Calculated properties

TASK on r2SCAN geometries run on anatase TiO2 (I41/amd) with H on 3.12% of the O sites (1.8×10²¹ cm⁻³), periodic array of neutral dopants, at the undoped r2SCAN lattice, no spin-orbit coupling (remark: the same calculation in HSE06 missed its lab check) finished: rigid-band electron optical effective mass of the undoped host at equal carrier density = 1.13 m_0, unscreened plasma frequency ħω_p (rigid-band model of the undoped host, same electron density) = 1.50 eV
r²SCAN run on tetragonal PbTiO3 in #99, fluorine in an interstitial position (remark: the guest may have taken a host atom's site; this charge state isn't settled) finished: shortest F–Ti separation, defect charge +3 = 1.92 angstrom
binary-encounter-Bethe (BEB) theory on G0W0 levels//ωB97X-D3(BJ) run on gaseous W(CO)4(NCMe), name: (acetonitrile)tetracarbonyltungsten (remark: not checked against measurements) finished: total electron ionization cross section at 8 eV = 0.0525 Å², total electron ionization cross section at 10 eV = 0.967 Å², total electron ionization cross section at 12 eV = 1.98 Å², total electron ionization cross section at 15 eV = 3.65 Å², total electron ionization cross section at 20 eV = 8.38 Å², total electron ionization cross section at 30 eV = 15.9 Å²
harmonic transition-state theory on optB88-vdW//rev-vdW-DF2 run on reaction RhO(MeCp)* → Rh(MeCp)* + O* on Rh(211) (remark: the same calculation in rev-vdW-DF2 missed its lab check on barriers; an adsorbate's ring lies on the surface, and has nearly left its metal) finished: log10(k_rev/s⁻¹) at 300 °C, per site at unit coverages = 7.9